restructured form of amorphous InGaZnO4 with OH, subsequently with OH swapped for Br at 3.4/nm², recoil ejection of Zn from the surface, kick along the outward normal to the Zn atom, which has 3 Zn-O and 1 Zn-Br bonds to the surface and lies 1.80 Å below the highest atom, 1.16 nm² cell at 0 K, one trajectory after a recoil of 13.34 eV by r2SCAN molecular dynamics (remark: a learned potential made the glass) => attractive force drawing Zn back to the surface after 73.02 fs 2.60 eV/Å, attractive force drawing Zn back to the surface after 89.52 fs 2.04 eV/Å, attractive force drawing Zn back to the surface after 109.02 fs 2.14 eV/Å, attractive force drawing Zn back to the surface after 136.02 fs 1.14 eV/Å, attractive force drawing Zn back to the surface after 175.02 fs 0.79 eV/Å, attractive force drawing Zn back to the surface after 235.02 fs 0.23 eV/Å